DFT results

gaseous Te(NH2)(NEt2)⁻, doublet, anion of: amido(diethylamido)tellurium by ωB97X-D3(BJ) -> Hirshfeld charge on the Te atom -0.13 e, Hirshfeld charge on the amido ligand -0.33 e, Hirshfeld charge on the diethylamido ligand -0.54 e, Hirshfeld spin population on the Te atom 0.50, Hirshfeld spin population on the amido ligand 0.24, Hirshfeld spin population on the diethylamido ligand 0.26